First-principles data

Task: estimate the GGA-PBEsol result for Ta2NbIr in Fm-3m.
Answer: density of states within about 0.4 eV of the Fermi level 0.518 states/eV per atom

Q: What does r2SCAN+D4 give for the (110) facet of cubic boron phosphide (9.6 Å thick layer)?
A: The surface energy is 2.3 J/m2.